Calculated properties

At the DFT (PBE) level, Ag12AlSiSb2 (Fmm2, #42) (remark: doubtful: it includes the strain energy of another functional's geometry) shows an energy of mixing ΔE_mix (reference states: Ag6SiSb and Ag6AlSb, both in space group Pmm2) of -0.180 meV atom⁻¹.